r2SCAN ΔSCF on r2SCAN+rVV10 geometries predicts that a C atom (bonded to 3 H and N; one of 8 alike) of intact adsorbed Hf(NMe2)4 on clean β-Si3N4(0001) surface (coverage 0.67 per nm²) (remark: not checked against measurements; the surface is metastable, as it has a lower form; partly dissociated, with a bond stretched by over 18%) has a C 1s CLS vs. the C site with one N and 3 H as bonded neighbours in gas-phase TDMAHf of 0.37 eV, a ΔBE_initial(C 1s) relative to C bound to 3 H and N in gas-phase TDMAHf of 1.37 eV and a C 1s BE shift, final-state part (ref. C bonded to 3 H and N in TDMAH gas) of -1.00 eV. PBEsol on r2SCAN geometries gives an interstitial Ba atom in amorphous hydrogenated silicon carbonitride, a-SiCN:H, containing 39 at.% H (mean over cells' lowest sites) (remark: not checked against measurements; the glass is a bond-switching model) a (0/2+) charge transition level above the VBM of 1.43 eV. DFT-r2SCAN gives an In atom (bonded to 6 O; 3.95 Å from the defect) at interstitial H (charge -1; as H on metal; nearest metals Ga at 1.6 Å, Zn at 1.7 Å, In at 3.3 Å, Ga at 3.4 Å and In at 3.4 Å) in low-density a-InGaZnO4 model with ρ = 5.24 g·cm⁻³ (remark: such values missed their lab check, which had only other elements; a learned potential made the glass; usually not the lowest form at this charge) a ¹¹⁵In quadrupolar coupling constant C_Q of -325 MHz and a ηQ of 0.76. rev-vdW-DF2 predicts that the reaction cod* + O* → cyclo[CCH2CH2CHCHCH2CH2CH]* + OH* on Rh(211) (cod: 1,5-cyclooctadiene) (remark: this method missed its lab check) has an activation energy Ea (reference: reactants adsorbed separately) of 1.13 eV. HSE06+rVV10 on r2SCAN+rVV10 geometries predicts that Rh adatom on a free-standing 1H-MoS2 monolayer containing a single top-layer S vacancy (remark: not checked against measurements) has an energy barrier for penetration through the sheet from above, measured from the landing site of 5.01 eV and a penetration barrier from below, relative to the landing site of 3.18 eV. r2SCAN+rVV10 predicts that the reaction Hf(NMe2)4 → Hf(NMe2)3* + NMe2* (Hf(NMe2)4 = tetrakis(dimethylamido)hafnium) at a full inhibitor layer of iodoethane (bound by EtI → C2H4* + I* + ½ H2; 2.7 per nm²) on clean W(110) surface (1.48 nm² cell) (remark: not checked against measurements; the inhibitors move aside, over an unknown barrier) has a reaction energy before product desorption, relative to the separated reactants of -0.59 eV. DFT-r2SCAN predicts that an As substitutional on Si adjacent to a F substitutional on O (As_Si–F_O) in alpha-quartz SiO2 [P3221] (charge -2) has a QTAIM charge of a single O atom 5.7 Å away from the defect centre of -1.60 e. rev-vdW-DF2 gives the reaction Mo(cyclo[C(CHCH3)CHCHCHCHCH])(PhEt)* → Mo(PhEt)* + cyclo[C(CHCH3)CHCHCHCHCH]* on Mo(111) (PhEt: ethylbenzene) (remark: this method puts whole depositions too far uphill) an energy change of the surface reaction, each species adsorbed on its own of -0.32 eV. DD-PBE0 on HSE06 geometries gives a vacancy of Ga in zinc-blende GaP [F-43m] (charge -1, spin 1, about C3v symmetry, nucleus: Ga with 4 P at 2.36 to 2.37 Å, 4.61 Å from the atom with the most spin, mean of 3 alike) (remark: the isotropic part lacks core polarization) an isotropic hyperfine parameter a(⁶⁹Ga) of -4.87 MHz and a ⁶⁹Ga anisotropic hyperfine parameter b (A∥ = a + 2b) of -0.13 MHz. r2SCAN+rVV10 gives an unsaturated bond on a Ge atom bonded to three other Ge atoms, close to the interface of GeO2 on Ge(001) (0.9 Å into the Ge from interface 1, total charge 0, reaction: Ge-H + HF → Ge-F + H2) (remark: one path at one site in one model; not checked against measurements) an Ea,fwd of 1.71 eV, an activation energy for the reverse reaction, Ea,r of 1.40 eV and a ΔE_rxn of 0.30 eV. RPBE gives OH adsorbed on bare Pd(111) (coverage 0.95 per nm², intact) a minimum O-Pd distance between adsorbate O and surface Pd of 2.19 angstrom. LAK on r2SCAN geometries gives an O atom (bonded to 1 Ga and 2 Zn; 2.71 Å from the defect) at an O vacancy holding one H (charge -1; as H on metal; the missing O was bonded to 2 In and 1 Zn; nearest metals In at 1.7 Å, In at 2.1 Å, Zn at 2.1 Å, In at 3.4 Å and In at 3.5 Å) in amorphous In-Ga-Zn-O (In:Ga:Zn = 4:2:3) (remark: such values missed their lab check; a learned potential made the glass; metals trap two of the electrons, and in HSE06 such forms are almost never as stable as charge +1) a ¹⁷O C_Q of 4.12 MHz. transition-state theory on optB88-vdW//r2SCAN+rVV10 predicts that MoO2Cl2 adsorbed on a full inhibitor layer of butanethiol (bound by BuSH → C4H9S* + ½ H2; 6.1 per nm²) on clean Co(0001) surface (1.47 nm² cell, gas at 10 Pa) (remark: not checked against measurements; with estimated vibrations) has a log10 of the fractional coverage of physisorbed or chemisorbed intact molecules in equilibrium with the gas at 400 °C, not counting reactions of -9.0. r2SCAN with semicore states gives a Zn atom (bonded to 4 O at 1.88 to 2.07 Å) in amorphous In-Ga-Zn oxide (In:Ga:Zn = 1:3:2) (defect-free, quenched sample 5) (remark: such values missed their lab check; a learned potential made the glass; the sign means little, as η is near 1) a ⁶⁷Zn NQCC (C_Q) of -32.7 MHz. BEEF-vdW on rescaled rev-vdW-DF2 geometries predicts that Ni in place of one Al atom in the top plane of the Al/Ni-terminated NiAl(110) surface (remark: the same calculation in rev-vdW-DF2 missed its lab check on pure metals) has an E_sub (Ni replacing Al, vs. solid Al and FM solid Ni) of 1.39 eV and a solute segregation energy (zero at the corresponding site 4.2 Å deep, negative where this site is more stable) of 0.31 eV. TASK on r2SCAN geometries predicts that Si (Fd-3m) doped with 1.85 at.% substitutional Sb (9.2×10²⁰ cm⁻³) (periodic array of neutral dopants, at the undoped r2SCAN lattice, no spin-orbit coupling) (remark: the same calculation in HSE06 missed its lab check) has a computed doping-induced band gap change between the host-like band edges of -0.033 eV. rev-vdW-DF2//r2SCAN+rVV10 gives the etch reaction InF3(s) + 3 CH4(g) → In(CH3)3(g) + 3 HF(g) of bulk solid phase of InF3 [R-3c] (remark: only r2SCAN+rVV10 has a lab check's verdict) a total reaction energy per atom removed of 5.47 eV. DD-PBE0 on HSE06 geometries gives Tc at an interstitial site (Tc_i) in Si (charge -1, spin 1, about Td symmetry, nucleus: Si with 4 Si at 2.35 to 2.36 Å, 5.93 Å from the atom with the most spin, mean of 12 alike) (remark: sensitive to the k-mesh; the isotropic part lacks core polarization) an isotropic hyperfine constant a(²⁹Si) of -6.26 MHz and an anisotropic part b of the silicon-29 hyperfine interaction (where A∥ = a + 2b) of -0.35 MHz. rev-vdW-DF2 predicts that free-standing 1T-PtS2 monolayer with O at the S site has a favoured charge state q for EF in the middle of the gap of 0.00 e. ωB97X-D3(BJ) predicts that gaseous SiMe3(SH) (name: trimethyl(sulfanyl)silane) has a charge on the Si atom from Hirshfeld population analysis (HPA) of 0.36 e, a q_Hirshfeld per Me ligand of -0.07 e and a SH group Hirshfeld charge of -0.12 e. scalar-relativistic ωB97M-V gives a neutral Se atom interacting with a neutral La atom in vacuum (lowest electronic state found, relative to the separate atoms) (remark: not checked against measurements) an interaction potential at an internuclear distance of 0.3 Å of 11101.5 eV, an interaction potential at an internuclear distance of 0.35 Å of 7542.3 eV, an interaction potential at an internuclear distance of 0.4 Å of 5170.6 eV, an interaction potential at an internuclear distance of 0.45 Å of 3650.4 eV, an interaction potential at an internuclear distance of 0.5 Å of 2670.1 eV and an interaction potential at an internuclear distance of 0.6 Å of 1532.9 eV. PBE0-D3(BJ)//ωB97X-D3(BJ) gives GeClI3 → GeClI2 + I (gas phase) (remark: not checked against measurements) a BDE(0 K) of 2.35 eV. ωB97M-V/SMD//B3LYP-D4 with no outer waters predicts that the water-solvated [Cr(OH)2(H2O)3] complex (square pyramidal, quintet) has a net atomic charge of chromium from intrinsic atomic orbitals of 1.20 e, a mean IAO partial charge on the OH ligands of -0.75 e, an IAO charge per coordinated H2O (avg.) of 0.10 e, a q_IAO(most positive H) of 0.432 e and a spin population ρs(Cr) of 3.88. HSE06 on r2SCAN+rVV10 geometries predicts that HfO2:Zn (Pca2₁, 9.38% cation-site substitution, 4.69% of O sites vacant for charge balance) (stress-free, one quasi-random Hf29Zn3O61 cell) (remark: not checked against measurements) has a computed band-gap energy (counting any defect levels) of 5.04 eV. optB88-vdW//rev-vdW-DF2 gives the reaction Al(EtCp)I* → AlI* + (EtCp)* on Al/Co-terminated CoAl(110) (remark: this method puts whole depositions too far uphill) an energy change of the surface reaction, each species adsorbed on its own of 0.05 eV. r2SCAN+rVV10//rev-vdW-DF2 predicts that the reaction SiF* + H* → HF* + Si* on Ni/Si-terminated NiSi(010) (axes b < a < c) (remark: not checked against measurements) has an energy change of the surface reaction, each species adsorbed on its own of 2.03 eV. PBEsol on rescaled r2SCAN geometries gives a self-supporting film (orientation (110), thickness 0.57 nm) of CuAl2 [I4/mcm] (5 atomic layers, both faces Al-terminated and cut 1.35 Å above the next Al layer, with 4.9 Cl atoms/nm² adsorbed in an ordered layer on the top face) (remark: this method missed its lab check on elements' work functions) a work function Φ averaged over both faces of 4.44 eV. optB88-vdW//rev-vdW-DF2 gives AlH3Cl adsorbed on Ir(111) (remark: the same calculation in rev-vdW-DF2 missed its lab check; a bond is so stretched that an adsorbate may be little more than its pieces) a reaction energy of formation from solid aluminum, gaseous HCl and gaseous H2 of -4.84 eV. r2SCAN + T-matrix and Boltzmann transport gives B on Hf's site in monoclinic HfO2 [P21/c] (charge -1, B relaxed off the site, like an interstitial beside a vacancy, no free-carrier scattering, 1e20 defects/cm³, averaged over directions) (remark: this method missed its lab check on dopants that give free carriers; the defect's scattering is probably a little low; the host's anharmonic force constants fit less well than usual) a lattice thermal conductivity at room temperature with a boundary scattering length of 20 nm of 4.43 W m⁻¹ K⁻¹, a lattice thermal conductivity at room temperature with a boundary scattering length of 100 nm of 6.41 W m⁻¹ K⁻¹ and a lattice thermal conductivity at room temperature with a boundary scattering length of 1000 nm of 8.68 W m⁻¹ K⁻¹. HSE06 on r2SCAN geometries gives an In atom (bonded to 5 O; 3.47 Å from the defect) at interstitial H (charge +1; as a hydroxyl; nearest metals In at 2.7 Å, Ga at 2.9 Å, In at 2.9 Å, Ga at 3.2 Å and Ga at 3.3 Å) in amorphous In-Ga-Zn-O (In:Ga:Zn = 1:2:1) (remark: such values missed their lab check, which had only other elements; a learned potential made the glass; includes a lasting rearrangement of the glass) a ¹¹⁵In quadrupolar coupling constant C_Q of 235 MHz. PBE0-D3(BJ)//ωB97X-D3(BJ) predicts that Br⁻ formation from gaseous SiH2FBr by electron-induced ion-pair dissociation, leaving SiH2F⁺ (remark: not checked against measurements) has a thermochemical threshold at 0 K of 9.00 eV. DFT-r2SCAN predicts that an O substitutional on N (O_N) in AlN (charge +1) has a shortest O–Al distance around O (×3) of 1.95 angstrom, a spring constant along the O–Al axis for each of the 3 nearest Al atoms of 2.4 eV/Å², a separation between oxygen and its 4th closest neighboring aluminum atom of 1.97 angstrom and an O–Al stretching force constant for the 4th nearest Al atom of 1.8 eV/Å².